crystal, space group, case, theory, remark, result
planar-constrained hexagonal h-AlN with 12.5% of the cations replaced by In and 12.5% by Gd, -, "zero stress, one Al36In6Gd6N48 special quasirandom structure (SQS)", r2SCAN+rVV10, not checked against measurements, unit-cell parameter a 3.433 Å; cell length c 4.447 Å
amorphous In-Ga-O with In:Ga = 2:1, -, "O atom (of a hydroxyl; neighbours Ga at 1.93 Å (which has 6 O), In at 2.08 Å (5 O); H at 1.011 Å; 1.01 Å from the defect) at an O vacancy holding two H (charge +2; as one H on metal and a hydroxyl; the missing O was bonded to 2 In and 2 Ga; nearest metals Ga at 1.8 Å, Ga at 1.9 Å, In at 2.7 Å, In at 3.2 Å and Ga at 3.5 Å)", r2SCAN ΔSCF, "a learned potential made the glass; includes a lasting rearrangement of the glass; without the cell's charged background, about 0.2 eV higher per unit of positive charge", XPS chemical shift ΔE_b of the O 1s level relative to its mean in the defect-free film 1.31 eV
clean Co(0001), -, "C atom (bonded to 3 H and C; one of 2 alike) of intact adsorbed iPrOH, coverage = 1.19/nm2", r2SCAN ΔSCF on r2SCAN+rVV10 geometries, not checked against measurements, "initial-state part of the C 1s shift (relative to C bonded to 3 H and C in gaseous iPrOH, a mean over 2 such atoms, after adding the adsorbate-free surface's work function) 1.18 eV"
monoclinic ZrO2, P2_1/c, "C_O–Sr_Zr center, charge +1, spin 1/2, on the O site with 3 Zr at a mean 2.09 Å, about C1 symmetry, nucleus: Zr with 7 O at 2.02 to 2.42 Å and 1 C at 2.77 Å, 2.77 Å from the atom with the most spin", DD-PBE0 on HSE06 geometries, this charge is never the stable one; the isotropic part is numerically unsure by about 3 MHz; the isotropic part lacks core polarization, isotropic hyperfine parameter a for zirconium-91 6.29 MHz
clean NiAl(110) surface, -, "ordered monolayer of the amine C18H39N (R-NH2 → RNH2*, R = octadecyl)", rev-vdW-DF2, this kind of calculation missed its lab check, most favorable packing density by energy per molecule (3.46 or 4.33) 4.33 molecules/nm²
"trisilylamine adsorbed on GaN(0001), with NH2 on three in four of the top Ga atoms and NH3 on the rest", -, "intact molecule, surface coverage 0.95 nm^-2", HSE06-D3//r2SCAN+rVV10, not checked against measurements; the slab has an unscreened polarization field, adsorption energy E_ads (negative = exothermic) -0.61 eV
zinc-blende GaAs, -, "Si_Ga–V_As center, charge +1, spin 1/2, about Cs symmetry, nucleus: As with 1 Si at 2.39 Å and 3 Ga at 2.49 Å, 2.39 Å from the atom with the most spin", HSE06, this charge is never the stable one, arsenic-75 quadrupolar coupling constant C_Q 61.8 MHz; nuclear quadrupole coupling asymmetry η 0.31; integrated spin magnetization in the atom's Voronoi volume 0.046 electrons; atomic s spin population ρ_s (PAW sphere) 0.002 electrons; N_p↑ − N_p↓ in the atom's PAW sphere 0.021 electrons; integrated d spin density inside the atomic PAW sphere 0.002 electrons
amorphous Al3O3N, -, "reaction Al-N + NH3 → Al-NH2 + H-N of one molecule with one Al-N bond, at one 1.92 Å bond picked as typical, with the attacked Al bonded to 2 O and 2 N, and the leaving N to 4 Al at angles of 100°, 101° and 113° to the bond", r2SCAN on r2SCAN+rVV10 geometries, the same calculation in r2SCAN+rVV10 missed its lab check on reaction energies; a learned potential made the glass; other bonds change too; the search is unsure in glasses with a metal; includes a lasting rearrangement of the glass, "reaction energy ΔE referenced to the isolated molecule and the bare glass, negative if favorable 1.99 eV"
Si0.5Ge0.5(100)-2×1 with 1 ML of Cl (one on every dimer atom), -, "surface Ge atom (bonded to 3 Ge, and to O of the adsorbate; 3.3 Å below the adsorbate-free surface's top heavy atom) beside reacted O3 (split into 2 × O (on Si) and O (on Ge and Si)), coverage = 0.82/nm2", r2SCAN on r2SCAN+rVV10 geometries, one random arrangement of the alloy; other products may be lower, "Q_Bader of Ge (ground state) 0.62 e; Bader charge on core-ionised Ge, counting the hole's positive charge 0.41 e"
zinc-blende BP, F-43m, Cd_B, r²SCAN, -, N_unpaired (q = +1) 0.0; N_unpaired (q = 0) 1; N_unpaired (q = -1) 0.0; μ_Cd in the PAW sphere at defect charge state q = 0 0.08 μB
4H-SiC, -, "Mo_Si, 4H polytype, charge +1, spin 1/2, on the quasi-cubic site of Si, about Cs symmetry, nucleus: C with 4 Si at 1.87 to 1.89 Å, 4.37 Å from the atom with the most spin, mean of 2 alike", r2SCAN on HSE06 geometries, -, integrated spin magnetization in the atom's Voronoi volume 0.002 electrons
hydroxylated bixbyite Y2O3(111) surface with 3.1 bridging OH groups per nm², -, "C atom (in C2H3O2; bonded to 3 H and C) of reacted acetic acid (split into C2H3O2 (on Y) and H (on O)), coverage = 0.52/nm2", r2SCAN+rVV10, other products may be lower, d(C–H) 1.09 Å; carbon–carbon bond length 1.51 Å; vertical offset Δz from the highest non-H atom of the pre-adsorption surface 2.5 Å
"antipolar Pbca phase of HfO2 with Ca and W substituted on 6.25% and 6.25% of the cation sites, respectively", -, "zero stress, one Hf28Ca2W2O64 special quasirandom structure (SQS)", HSE06 on r2SCAN+rVV10 geometries, not checked against measurements, computed E_gap (counting any defect levels) 3.9 eV
2H-MoSe2, P6_3/mmc, Au_Mo, DD-RSH-CAM, a charge may not be stable; a further charge may be stable, lowest stable net charge -1 e
HfC, Fm-3m, "Zn migration by the vacancy mechanism, on C's site, paired with a vacancy of C, rich limits set by the pure elements or spontaneous vacancies, ignoring other compounds", PBEsol on r2SCAN geometries, the same calculation in r2SCAN missed its lab check; diffusion in real samples may be far faster, Hf-rich activation energy for diffusion via equilibrium vacancies 3.56 eV; C-rich activation energy for diffusion via equilibrium vacancies 4.78 eV
HfZrO4, Pc, "F_O–Sc_Hf center, polar orthorhombic phase, Hf and Zr in alternate (001) planes, charge +1, spin 1/2, on the O site with 2 Hf and 1 Zr at a mean 2.11 Å, about C1 symmetry, nucleus: Zr with 7 O at 2.09 to 2.24 Å, 2.16 Å from the atom with the most spin", HSE06, "a lower, rearranged state exists; the isotropic part is numerically unsure by about 3 MHz; the isotropic part lacks core polarization", isotropic hyperfine parameter a for zirconium-91 12.6 MHz